Mg3Co2H12 (P-4m2)
functional: r²SCAN
density: 2.66 g/cm³
energy above competing phases: -45 meV/atom
cohesive energy: 2.76 eV/atom

CuCo₂O₄ (copper cobalt oxide) (Fd3̄m)
functional: GGA-PBE
density: 6.09 g/cm³
cohesive energy: 4.68 eV/atom
states at Fermi level: 0.78 per eV per atom

Fe₂Cr₂O₉ (iron chromium oxide) (R3̄)
functional: r²SCAN+U
density: 2.55 g/cm³

Y₃ZrSb₅ (yttrium zirconium antimonide) (P6₃/mcm)
functional: r²SCAN
density: 6.81 g/cm³
energy above competing phases: 119 meV/atom
cohesive energy: 4.45 eV/atom
states at Fermi level: 0.40 per eV per atom

CaIr₅B₄ (calcium iridium boride) (Fmm2)
functional: GGA-PBE
density: 11.51 g/cm³
energy above competing phases: 126 meV/atom
cohesive energy: 6.67 eV/atom
states at Fermi level: 0.55 per eV per atom

K₃U₄O₁₂ (potassium uranium oxide) (P4mm)
functional: r²SCAN+U
density: 6.71 g/cm³

BaFeGaO₄ (barium iron gallium oxide) (P321)
functional: r²SCAN+U
density: 4.80 g/cm³
energy above competing phases: 28 meV/atom

Bi₂O₂S (Pnnm)
functional: r²SCAN+rVV10
density: 9.09 g/cm³
energy above competing phases: -45 meV/atom
cohesive energy: 3.89 eV/atom

CsFeCrO4 (P31c)
functional: GGA-PBE
density: 3.84 g/cm³
energy above competing phases: 26 meV/atom
cohesive energy: 4.93 eV/atom
states at Fermi level: 0.27 per eV per atom

W₂CoP₂ (tungsten cobalt phosphide) (P4̄m2)
functional: r²SCAN
density: 12.05 g/cm³
energy above competing phases: 65 meV/atom
cohesive energy: 5.81 eV/atom
states at Fermi level: 0.24 per eV per atom

Ta₄Co₇Si₆ (tantalum cobalt silicide) (Im3̄m)
functional: GGA-PBE
density: 9.98 g/cm³
energy above competing phases: 126 meV/atom
cohesive energy: 6.13 eV/atom
states at Fermi level: 0.80 per eV per atom

CsGaSe₃ (cesium gallium selenide) (P2₁/c)
functional: r²SCAN+rVV10
density: 4.60 g/cm³
energy above competing phases: 5 meV/atom
cohesive energy: 3.32 eV/atom

MgV₂O₆ (magnesium vanadium oxide) (I4₁22)
functional: r²SCAN
density: 1.14 g/cm³
energy above competing phases: 126 meV/atom
cohesive energy: 5.66 eV/atom

K3FeO2 (P41212)
functional: r²SCAN
density: 2.56 g/cm³
energy above competing phases: 36 meV/atom
cohesive energy: 3.39 eV/atom

AgHg₂O₂F (C2/m)
functional: r²SCAN+rVV10
density: 9.12 g/cm³
energy above competing phases: 112 meV/atom
cohesive energy: 2.46 eV/atom

Ni₂AlSi (nickel aluminum silicide) (Fm3̄m)
functional: r²SCAN
density: 6.42 g/cm³
energy above competing phases: 37 meV/atom
cohesive energy: 4.93 eV/atom
states at Fermi level: 0.28 per eV per atom

GeSiH₆Br₂ (P1̄)
functional: r²SCAN+D4
density: 2.54 g/cm³
energy above competing phases: 50 meV/atom

CsCo2S2 (I4/mmm)
functional: r²SCAN
density: 5.03 g/cm³
energy above competing phases: 46 meV/atom
cohesive energy: 3.93 eV/atom
states at Fermi level: 0.45 per eV per atom

Th-Pb compound ThPb (P4/mmm)
functional: r²SCAN
density: 12.12 g/cm³
cohesive energy: 4.77 eV/atom
states at Fermi level: 0.533 per eV per atom
measured: ThPb (tetragonal, related to α-ThSi2, I41/amd): density = 12.51 g/cm³ (X-ray density, X-ray powder diffraction)

RbK2Cu3P2 (R-3m)
functional: r²SCAN
density: 3.65 g/cm³
cohesive energy: 3.03 eV/atom

Na₇CuF₉ (sodium copper fluoride) (R3m)
functional: r²SCAN
density: 3.11 g/cm³
energy above competing phases: 31 meV/atom
cohesive energy: 3.88 eV/atom

CsRbLuYO₄ (Pmm2)
functional: r²SCAN
density: 6.54 g/cm³
energy above competing phases: 9 meV/atom
cohesive energy: 5.57 eV/atom

KTaTe₂ (potassium tantalum telluride) (R3̄m)
functional: r²SCAN
density: 6.80 g/cm³
states at Fermi level: 0.42 per eV per atom

SrEuRh₄As₄ (strontium europium rhodium arsenide) (P4/mmm)
functional: r²SCAN
density: 8.11 g/cm³
energy above competing phases: 0 meV/atom
cohesive energy: 4.63 eV/atom
states at Fermi level: 0.54 per eV per atom